Computed values

## orthorhombic Sb₂Se₃
r2SCAN+rVV10 results
density: 5.74 g/cm^3
E_hull (compound itself excluded from the hull): -51 meV/atom
E_coh: 3.03 eV/atom
measured: density = 5.81 g/cm³ (orthorhombic, 298 K), cohesive energy = 2.82 eV per atom (heats of formation)

## Cu₂Ti₃O₇ [P2₁/c, #14]
r2SCAN results
B0: 130 GPa

## SrHg₄TeS₄ [C2, #5], sulfur vacancy (V_S)
the study of a defect in HSE06 (with r2SCAN+rVV10's lattice and size correction) results
defect acceptor charge transition level (CTL) relative to EV from the HSE06 hybrid functional: 1.18 eV
energy distance from the anion vacancy's deepest charge transition level to the closer band edge with the HSE06 hybrid functional: 0.29 eV

## Rh₅Bi₈ [P-1, #2], (-111)-oriented surface
r2SCAN+rVV10 results
surface energy γ: 0.8 J/m2

## Zr₃ReN₆ [Cmc2₁, #36], neutral nitrogen vacancy (V_N), in the nitrogen-rich limit
r2SCAN results
E_form: 1.5 eV

## AcPaC₂ [R-3m, #166], (01-18)-oriented surface
r2SCAN+rVV10 results
remark: perhaps lowered by a distortion
surface energy γ: 1.2 J/m2

## MoAlGe [F222, #22]
r2SCAN results
total magnetic moment per atom: 0.0 Bohr magnetons per atom

## K₂Se [Pnma, #62], arsenic-on-selenium substitution (As_Se)
the study of a defect (r2SCAN, against HSE06's band edges) results
defect formation energy for a midgap Fermi level, minimized over the allowed atomic chemical potentials: 0.73 eV